Calculated properties

Within PBE0-D3(BJ)/SMD//B3LYP-D4, the aqueous F⁻ etch step on SiN_x (cage cluster Si₄(NH)₆, Si-N bond broken at corner Si(OH)-NH, other corners H-passivated) (explicit solvation by 3 further H2O, 1 mol dm⁻³ etchant, associative mechanism as an alternative to the lowest route found) (remark: this method missed its lab check; ωB97M-V's Si-N barriers are far below those from measured etch rates) is found to have a ΔG‡(25 °C, largest rise from reactants or any earlier minimum) of 47.7 kJ/mol.
Within ωB97M-V/SMD//B3LYP-D4, aqueous Ge-Si scission with HF as the etching species (Ge(OH)₃-SiH₃ cluster for SiGe) (3 extra explicit H2O, [etchant] = 1 M, associative pathway) (remark: this method missed its lab check; ωB97M-V's barriers for Ge and SiGe are far above those from measured etch rates) is found to have a ΔG‡(25 °C, largest rise from reactants or any earlier minimum) of 170.5 kJ/mol, a log10 k (Eyring, per bond, k in s⁻¹, 25 °C, 1 M etchant) of -17.1 and an Eyring log(k2/M⁻¹ s⁻¹) per bond at 25 °C and infinite dilution of -17.1.
Within ωB97M-V/C-PCM//B3LYP-D4, the Si–O bond-breaking step in the wet etching of SiO₂ (modeled by the SiF₃-OSi(OH)₃ cluster) by aqueous HO₂⁻ with retention of the etchant's O–O bond (3 extra explicit H2O, [etchant] = 1 M, associative pathway) (remark: this method missed its lab check) is found to have an overall free-energy barrier ΔG‡ (25 °C, largest climb from the reactants or any earlier minimum, even an off-pathway one) of 66.7 kJ/mol and a log10 k (Eyring, per bond, k in s⁻¹, 25 °C, 1 M etchant) of 1.1.
Within r2SCAN-D4/SMD//B3LYP-D4, the aqueous cleavage of the Si-F bond of Si(SiH3)3-F (a cluster model of silicon after a halogen's etch) by H3PO4 (3 further explicit waters, etchant at 1 mol/L, associative path) (remark: this method missed its lab check) is found to have a ΔG‡(25 °C, largest rise from reactants or any earlier minimum) of 64.2 kJ/mol and a log10 k (Eyring, per bond, k in s⁻¹, 25 °C, 1 M etchant) of 1.6.